Task: estimate the r2SCAN+rVV10 result for Gd2CI2 (P-3m1).
Answer: per-atom electron population of the occupied Gd(5d) states 1.9, per-atom electron population of the occupied Gd(4f) states 7.1, occupied Gd 4f band center relative to the valence band maximum -4.28 eV, per-atom electron population of the occupied C(2p) states 3.4, occupied C 2p band center relative to the valence band maximum -0.70 eV and per-atom electron population of the occupied I(5p) states 5.2